First-principles data

Within DFT (r2SCAN), the (111) facet of K3ScF6 in #206 is found to have a surface formation energy of 0.3 J m-2.

The (013) surface of Ru2Ir3B3 in Amm2 was studied in DFT (r2SCAN), where its surface formation energy equals 2.5 J m-2.

Within r²SCAN+rVV10, the (20-21) facet of tellurium-I is found to have a surface formation energy of 0.3 J m-2.

Within DFT (r2SCAN), the (0001) facet of Hf2BN in #160 is found to have a surface formation energy of 2.4 J m-2.

The (110) facet of BeAlB3O7 in #20 was studied in DFT (r2SCAN), where its surface formation energy equals 1.3 J m-2.

Within r²SCAN+D4, the (0001) facet of rhombohedral boron nitride is found to have a surface formation energy of 0.2 J m-2.

The (110) facet of β-molybdic oxide in #14 was studied in r²SCAN+U, where its surface formation energy equals 0.4 J m-2.

The (11-23) facet of Cs2KYH6 in #166 was studied in DFT (r2SCAN) (remark: perhaps lowered by a distortion), where its surface formation energy equals 0.2 J m-2.

The (0001) facet of Cr3Ta9S16 in #164 was studied in DFT (r2SCAN), where its surface formation energy equals 0.9 J m-2.

The (111) surface of Li4BaCa2Si2N6 in C2/m was studied in DFT (r2SCAN) (remark: perhaps lowered by a distortion), where its surface formation energy equals 0.7 J m-2.

The (10-1) facet of neodymium oxyorthosilicate in #15 was studied in DFT (r2SCAN), where its surface formation energy equals 1.0 J m-2.

Within DFT (r2SCAN), the (010) facet of Ba4Nb3F23 in #9 is found to have a surface formation energy of 0.4 J m-2.

Within DFT (r2SCAN), the (001) facet of Li10BaLa4Al4SiO20 in #121 (remark: may be polar) is found to have a surface formation energy of 1.9 J m-2.

Within DFT (r2SCAN), the (131) surface of LuNiSi2 in Cmcm (no spin) is found to have a surface formation energy of 1.5 J m-2.

The (013) facet of Sc5ZrN4 in #22 was studied in r²SCAN+rVV10, where its surface formation energy equals 1.6 J m-2.

Within r²SCAN+U+rVV10, the (0001) surface of CuTaO3 in R-3 is found to have a surface formation energy of 0.4 J m-2.

Within DFT (r2SCAN), the (01-11) surface of ScHfN2 in P-3m1 is found to have a surface formation energy of 1.9 J m-2.

The (010) facet of double perovskite Sr2LuNbO6 was studied in DFT (r2SCAN), where its surface formation energy equals 1.3 J m-2.

Within DFT (r2SCAN), the (112) facet of Ti2RuAu2 in #139 is found to have a surface formation energy of 1.5 J m-2.

Within DFT (r2SCAN), the (100) facet of WMoO6 in #215 is found to have a surface formation energy of 0.5 J m-2.

Within r²SCAN+rVV10, the (210) facet of cesium sodium indium chloride in #225 is found to have a surface formation energy of 0.3 J m-2.

Within DFT (r2SCAN), the (100) facet of ThWCoSi2 in #66 is found to have a surface formation energy of 1.8 J m-2.

Within DFT (r2SCAN), the (001) surface of K2Li2TiO4 in P21/c is found to have a surface formation energy of 0.4 J m-2.

The (001) facet of low-temperature LaIr2Si2 (alternative termination) was studied in DFT (r2SCAN), where its surface formation energy equals 1.4 J m-2.